Simulation summary

crystal & system & functional & theoretical lowest direct bandgap [eV] & experiment \\
\hline
3C-SiC & (001) biaxial strain, ε = -1% & PBE+D3 & 4.526 & unstrained SiC (cubic, F-43m): smallest direct gap = 6.0 eV (300 K) \\